Computed values

| Crystal | Symmetry | System | Method | Remark | Result |
|---|---|---|---|---|---|
| LaB6 | Pm-3m | at the r2SCAN equilibrium geometry | HSE06 + Boltzmann transport with a constant mean free path | the same calculation in r2SCAN missed its lab check | ordinary weak-field Hall coefficient at 295 K (negative if electron-like) -4.33 ×10⁻¹⁰ m³/C |
| NiTiGe | Pnma | crystal structure from r2SCAN, cell edges b, a, c in order of increasing length | r²SCAN + Boltzmann transport with a constant mean free path | this method missed its lab check; the bands' parts of the mean Hall coefficient nearly cancel, so unequal scattering could change even its sign; so anisotropic that a polycrystal's value can lie far from the mean | ordinary weak-field Hall coefficient at 295 K (negative if electron-like) (field along a) -149 ×10⁻¹⁰ m³/C; ordinary weak-field Hall coefficient at 295 K (negative if electron-like) (field along b) 51.8 ×10⁻¹⁰ m³/C; ordinary weak-field Hall coefficient at 295 K (negative if electron-like) (field along c) 68.8 ×10⁻¹⁰ m³/C; ordinary weak-field Hall coefficient at 295 K (negative if electron-like) (averaged over directions) -9.41 ×10⁻¹⁰ m³/C |
| Pd5TlSe | P4/mmm | r2SCAN structure | HSE06 + Boltzmann transport with a constant relaxation time | the same calculation in r2SCAN missed its lab check on Hall coefficients for a constant mean free path | ordinary weak-field Hall coefficient at 295 K (negative if electron-like) (field along a) -3.35 ×10⁻¹⁰ m³/C; ordinary weak-field Hall coefficient at 295 K (negative if electron-like) (field along c) -2.32 ×10⁻¹⁰ m³/C; ordinary weak-field Hall coefficient at 295 K (negative if electron-like) (averaged over directions) -3.00 ×10⁻¹⁰ m³/C |
| IrNb | Pmma | r²SCAN geometry, b < c < a setting | LAK + Boltzmann transport with a constant mean free path | the same calculation in r2SCAN missed its lab check | ordinary weak-field Hall coefficient at 295 K (negative if electron-like) (field along a) 0.033 ×10⁻¹⁰ m³/C; ordinary weak-field Hall coefficient at 295 K (negative if electron-like) (field along b) 1.18 ×10⁻¹⁰ m³/C; ordinary weak-field Hall coefficient at 295 K (negative if electron-like) (field along c) 0.841 ×10⁻¹⁰ m³/C; ordinary weak-field Hall coefficient at 295 K (negative if electron-like) (averaged over directions) 0.685 ×10⁻¹⁰ m³/C |
| CsCl-type CdY | - | at the r2SCAN equilibrium geometry | LAK + Boltzmann transport with a constant relaxation time | the same calculation in r2SCAN missed its lab check on Hall coefficients for a constant mean free path | ordinary weak-field Hall coefficient at 295 K (negative if electron-like) 1.63 ×10⁻¹⁰ m³/C |
| TaPbS2 | P6_3/mmc | at the r2SCAN equilibrium geometry | HSE06 + Boltzmann transport with a constant relaxation time | the same calculation in r2SCAN missed its lab check on Hall coefficients for a constant mean free path; may not be converged; so anisotropic that a polycrystal's value can lie far from the mean | ordinary weak-field Hall coefficient at 295 K (negative if electron-like) (field along a) 2.62 ×10⁻¹⁰ m³/C; ordinary weak-field Hall coefficient at 295 K (negative if electron-like) (field along c) 0.548 ×10⁻¹⁰ m³/C; ordinary weak-field Hall coefficient at 295 K (negative if electron-like) (averaged over directions) 1.93 ×10⁻¹⁰ m³/C |
| SnZnCa | P6_3/mmc | at the r2SCAN equilibrium geometry | HSE06 + Boltzmann transport with a constant relaxation time | the same calculation in r2SCAN missed its lab check on Hall coefficients for a constant mean free path; its Fermi surface is small, so slight doping could change this greatly; the mean Hall coefficient's sign depends on the scattering that is assumed; so anisotropic that a polycrystal's value can lie far from the mean | ordinary weak-field Hall coefficient at 295 K (negative if electron-like) (field along a) 120 ×10⁻¹⁰ m³/C; ordinary weak-field Hall coefficient at 295 K (negative if electron-like) (field along c) 175 ×10⁻¹⁰ m³/C; ordinary weak-field Hall coefficient at 295 K (negative if electron-like) (averaged over directions) 138 ×10⁻¹⁰ m³/C |
| Pd3S | Cmcm | r²SCAN geometry, b < c < a setting | r²SCAN + Boltzmann transport with a constant relaxation time | this method missed its lab check on Hall coefficients for a constant mean free path; the mean Hall coefficient's sign depends on the scattering that is assumed; so anisotropic that a polycrystal's value can lie far from the mean | ordinary weak-field Hall coefficient at 295 K (negative if electron-like) (field along a) -12.7 ×10⁻¹⁰ m³/C; ordinary weak-field Hall coefficient at 295 K (negative if electron-like) (field along b) -0.153 ×10⁻¹⁰ m³/C; ordinary weak-field Hall coefficient at 295 K (negative if electron-like) (field along c) -0.934 ×10⁻¹⁰ m³/C; ordinary weak-field Hall coefficient at 295 K (negative if electron-like) (averaged over directions) -4.59 ×10⁻¹⁰ m³/C |
| WC-type ZrTe | - | - | PBEsol + Boltzmann transport with electron-phonon scattering | the same calculation in r2SCAN missed its lab check on Hall coefficients for a constant mean free path; its Fermi surface is small, so slight doping could change this greatly; may not be converged | ordinary weak-field Hall coefficient at 295 K (negative if electron-like) (field along a) 878 ×10⁻¹⁰ m³/C; ordinary weak-field Hall coefficient at 295 K (negative if electron-like) (field along c) 163 ×10⁻¹⁰ m³/C; ordinary weak-field Hall coefficient at 295 K (negative if electron-like) (averaged over directions) 640 ×10⁻¹⁰ m³/C; phonon-limited Hall mobility at 295 K (from the means over directions) 1700 cm²/(V s) |
| MoNi3 | Pmmn | r2SCAN structure, axes a < c < b | r²SCAN + SOC + Boltzmann transport with a constant mean free path | the same calculation in r2SCAN missed its lab check; a component's sign depends on the scattering that is assumed; so anisotropic that a polycrystal's value can lie far from the mean | ordinary weak-field Hall coefficient at 295 K (negative if electron-like) (field along a) 0.349 ×10⁻¹⁰ m³/C; ordinary weak-field Hall coefficient at 295 K (negative if electron-like) (field along b) 1.86 ×10⁻¹⁰ m³/C; ordinary weak-field Hall coefficient at 295 K (negative if electron-like) (field along c) -0.225 ×10⁻¹⁰ m³/C; ordinary weak-field Hall coefficient at 295 K (negative if electron-like) (averaged over directions) 0.660 ×10⁻¹⁰ m³/C |
| D022 Ni3Ta | - | at the r2SCAN equilibrium geometry | r²SCAN + SOC + Boltzmann transport with a constant relaxation time | the same calculation in r2SCAN missed its lab check on Hall coefficients for a constant mean free path | ordinary weak-field Hall coefficient at 295 K (negative if electron-like) (field along a) 1.47 ×10⁻¹⁰ m³/C; ordinary weak-field Hall coefficient at 295 K (negative if electron-like) (field along c) 3.20 ×10⁻¹⁰ m³/C; ordinary weak-field Hall coefficient at 295 K (negative if electron-like) (averaged over directions) 2.04 ×10⁻¹⁰ m³/C |
| Sn3Zr5B | P6_3/mcm | at the r2SCAN equilibrium geometry | r²SCAN + Boltzmann transport with a constant relaxation time | this method missed its lab check on Hall coefficients for a constant mean free path; the mean Hall coefficient's sign depends on the scattering that is assumed; so anisotropic that a polycrystal's value can lie far from the mean | ordinary weak-field Hall coefficient at 295 K (negative if electron-like) (field along a) 1.62 ×10⁻¹⁰ m³/C; ordinary weak-field Hall coefficient at 295 K (negative if electron-like) (field along c) 0.335 ×10⁻¹⁰ m³/C; ordinary weak-field Hall coefficient at 295 K (negative if electron-like) (averaged over directions) 1.19 ×10⁻¹⁰ m³/C |
| Nb2Se3 | P2_1/m | crystal structure from r2SCAN, cell edges b, a, c in order of increasing length | LAK + Boltzmann transport with a constant relaxation time | the same calculation in r2SCAN missed its lab check on Hall coefficients for a constant mean free path; a component's sign depends on the scattering that is assumed; so anisotropic that a polycrystal's value can lie far from the mean | ordinary weak-field Hall coefficient at 295 K (negative if electron-like) (averaged over directions) 4.13 ×10⁻¹⁰ m³/C |
| B19 WIr | Pmma | r2SCAN structure, axes b < a < c | PBEsol + Boltzmann transport with a constant relaxation time | the same calculation in r2SCAN missed its lab check on Hall coefficients for a constant mean free path | ordinary weak-field Hall coefficient at 295 K (negative if electron-like) (field along a) 2.15 ×10⁻¹⁰ m³/C; ordinary weak-field Hall coefficient at 295 K (negative if electron-like) (field along b) 2.79 ×10⁻¹⁰ m³/C; ordinary weak-field Hall coefficient at 295 K (negative if electron-like) (field along c) 1.25 ×10⁻¹⁰ m³/C; ordinary weak-field Hall coefficient at 295 K (negative if electron-like) (averaged over directions) 2.06 ×10⁻¹⁰ m³/C |
| CuZrSi | Pnma | crystal structure from r2SCAN, cell edges b, a, c in order of increasing length | r²SCAN + Boltzmann transport with a constant mean free path | this method missed its lab check | ordinary weak-field Hall coefficient at 295 K (negative if electron-like) (field along a) 3.46 ×10⁻¹⁰ m³/C; ordinary weak-field Hall coefficient at 295 K (negative if electron-like) (field along b) 3.90 ×10⁻¹⁰ m³/C; ordinary weak-field Hall coefficient at 295 K (negative if electron-like) (field along c) 1.17 ×10⁻¹⁰ m³/C; ordinary weak-field Hall coefficient at 295 K (negative if electron-like) (averaged over directions) 2.84 ×10⁻¹⁰ m³/C |
| CuAuSn | I4/mmm | r2SCAN structure | r²SCAN + Boltzmann transport with a constant relaxation time | this method missed its lab check on Hall coefficients for a constant mean free path | ordinary weak-field Hall coefficient at 295 K (negative if electron-like) (field along a) -0.972 ×10⁻¹⁰ m³/C; ordinary weak-field Hall coefficient at 295 K (negative if electron-like) (field along c) -0.525 ×10⁻¹⁰ m³/C; ordinary weak-field Hall coefficient at 295 K (negative if electron-like) (averaged over directions) -0.823 ×10⁻¹⁰ m³/C |